{"formula": "theta-Al₂O₃", "case": "magnesium–silicon complex (Mg(Al)–Si(Al)), charge -1, spin 1/2, on the Al site with 4 O at a mean 1.77 Å and the Al site with 6 O at a mean 1.93 Å, about C1 symmetry, nucleus: Al with 6 O at 1.82 to 2.05 Å, 3.31 Å from the atom with the most spin", "xc": "r2SCAN on HSE06 geometries", "remark": "this charge is never the stable one", "²⁷Al quadrupolar coupling constant [MHz]": 2.37, "Voronoi spin population of the atom [electrons]": 0.017}
{"formula": "AlN", "case": "tin substituting for aluminum (Sn(Al)), charge 0, spin 1/2, about Cs symmetry, nucleus: Al with 4 N at 1.89 to 1.90 Å, 5.24 Å from the atom with the most spin, mean of 2 alike", "xc": "HSE06", "remark": "this charge is never the stable one", "²⁷Al quadrupolar coupling constant [MHz]": 1.69, "η_EFG": 0.26, "Voronoi spin population of the atom [electrons]": 0.003, "s contribution to the site's PAW-sphere spin magnetisation [electrons]": 0.001, "p-orbital spin population in the atom's PAW sphere [electrons]": 0.001}